DFT results

| Crystal | Symmetry | Method | Result |
|---|---|---|---|
| Br6 Cl2 Pb1 Sc2 | P2 | r2SCAN, of the electrons alone, at long wavelengths | refractive index 1.987; birefringence 0.144 |
| Li2CuAs | F-43m | DFT-r2SCAN | electronic permittivity 13.06 |
| antimony sulfochloride (SbSCl) | Pnma | r2SCAN+rVV10 | lowest optical vibration at Γ 15 cm⁻¹; highest vibration at Γ, with the longitudinal shift 338 cm⁻¹; mean frequency of the polar vibrations 21 cm⁻¹ |
| C2 In1 Li1 O6 | C2/c | DFT-HSE06 | static permittivity 9.5 |